V$_6$MnCo (space group #65), ordered P4/mmm structure
functional: DFT (r2SCAN)
a-axis lattice constant: 5.807 Å
lattice parameter b: 5.809 Å
cell parameter along the c axis: 5.802 Å
density ρ: 7.119 g cm⁻³
average distance from each atom to its closest neighbor: 2.509 Å